Computed values

DFT-r2SCAN run on marcasite-type NiSe2 (Pnnm, #58) finished: effective electron mass in the b direction = 0.81 m₀, electron effective mass along c = 1.2 m₀, electron effective mass along a = 1.7 m₀
r2SCAN+rVV10 run on C3H4BN2Cl3 (P-1, #2) finished: conduction-band effective mass at 6° from the a axis = 1.9 m₀, electron effective mass at 12° from the normal to the ac plane = 3.9 m₀, me* (16° from c*) = 8.1 m₀
DFT-r2SCAN run on KEu(NH2)4 (C2/c, #15) finished: electron effective mass in a direction tilted 14 degrees from the c axis = 5.1 m₀, me* (14° from a*) = 22 m₀
DFT-r2SCAN run on PbRhTeO6 (P-31c) finished: mn* parallel to the (001) plane = 5.4 m₀, electron effective mass along c = 8.6 m₀
DFT-r2SCAN run on KCd4P3 (R-3m, #166) finished: mn* parallel to the (001) plane = 0.070 m₀, electron effective mass along c = 0.33 m₀
DFT-r2SCAN run on ordered Hf0.875Zr0.125O2 (I-4m2, #119) finished: mn* parallel to the (001) plane = 1.1 m₀, electron effective mass along c = 2.6 m₀
r2SCAN+rVV10 run on C24H22I6S6 (P-1, #2) finished: electron effective mass along a direction 11° from [110] = 3.3 m₀, electron effective mass along a direction 17° from [011] = 14 m₀, me* (27° from a*) = 29 m₀
DFT-r2SCAN run on KLiCdO2 (C2/m, #12) finished: effective electron mass in the b direction = 0.36 m₀, me* (15° from a*) = 0.41 m₀, electron effective mass in a direction tilted 15 degrees from the c axis = 0.56 m₀
r2SCAN+rVV10 run on C14H20CoN18S2 (P-1, #2) finished: electron effective mass along [1−11] = 14 m₀
r2SCAN+rVV10 run on TlPmMgBr6 (P-31c, #163) finished: mn* parallel to the (001) plane = 1.0 m₀, electron effective mass along c = 2.2 m₀
r2SCAN+rVV10 run on C8H4CaO4 (P21/c, #14) finished: me* (5° from a*) = 4.1 m₀, effective electron mass in the b direction = 12 m₀, electron effective mass in a direction tilted 5 degrees from the c axis = 24 m₀
r2SCAN+rVV10 run on (NH4)2TiF6 (P-3m1) finished: mn* parallel to the (001) plane = 24 m₀
DFT-r2SCAN run on Sr3Ga2N4 (C2/c, #15) finished: effective electron mass in the b direction = 0.23 m₀, electron effective mass in a direction tilted 27 degrees from the c axis = 0.25 m₀, electron effective mass along a direction 2° from [101] = 0.31 m₀
DFT-r2SCAN run on K2AgF3 (Immm, #71) finished: electron effective mass along a = 0.55 m₀, effective electron mass in the b direction = 0.60 m₀, electron effective mass along c = 0.66 m₀
r2SCAN+rVV10 run on C2HAg2ClN2S2 (P21/c) finished: effective electron mass in the b direction = 3.6 m₀, electron effective mass perpendicular to the bc plane = 6.8 m₀
r2SCAN+rVV10 run on C12H26Cl2N2O4Pd (P-1, #2) finished: electron effective mass along a direction 2° from [1−10] = 5.0 m₀, electron effective mass along a direction 12° from [110] = 20 m₀